Computed values

Task: estimate the TASK on r²SCAN+rVV10 geometries result for a short-circuited W(110)/Hf0.5Zr0.5O2(001)/W(110) capacitor with a polar Pca2_1 film (8 cation planes thick, ordered alloy, bcc W strained to fit the film, abrupt single-domain model, polarization counted from cubic fluorite, with W in place of all the outermost cations and 1 O added for each outermost cation at its top interface, polarized toward the top interface) (remark: not checked against measurements).
Answer: n-type Schottky barrier shift at the top interface with respect to the stoichiometric case -0.46 eV